Computed values

Calculations on gaseous SiCl (name: chlorosilylidyne radical) with PBE0-D3(BJ)//ωB97X-D3(BJ) (remark: this method's mean absolute error is over its lab check's limit) yield an adiabatic electron affinity Eea of 1.30 eV.
With B3LYP-D4/C-PCM, we obtain for the second transition state in the aqueous cleavage of the Si-O bond of Si(OH)F2-OSiH3 (a cluster model of SiO2) by HF with H3O⁺ (3 further explicit waters, etchant at 1 mol/L, its parts already together, associative path; at this point: H transfer) a Si–O(leaving group) distance of 1.803 Å and a magnitude of the unstable-mode frequency of 544 cm⁻¹.
With HSE06 on r²SCAN geometries, we obtain for an H atom (neighbours In at 1.79 Å (which has 3 O), In at 1.79 Å (5 O); nearest O at 2.36 and 2.54 Å) at an O vacancy holding two H (charge 0; as two H on metals; the missing O was bonded to 2 In, 1 Ga and 1 Zn; nearest metals In at 1.6 Å, Ga at 1.8 Å, Zn at 2.7 Å, In at 3.3 Å and Ga at 3.8 Å) in amorphous indium gallium zinc oxide with an atomic ratio of In:Ga:Zn = 1:3:2 (remark: such values missed their lab check, which had only other elements; a learned potential made the glass; the structure isn't a minimum in HSE06; includes a lasting rearrangement of the glass) an electric quadrupole coupling constant C_Q of the ²H nucleus of 0.083 MHz and an electric-field-gradient (EFG) asymmetry η of 0.34.
Calculations on the dissociation of AlH(N(CH3)2)* into Al(N(CH3)2)* and H* on Al/Sc-terminated Al3Sc(111) with r²SCAN+rVV10//rev-vdW-DF2 (remark: this method puts whole depositions too far uphill) yield a reaction energy at infinite separation of the adsorbed species of -0.05 eV.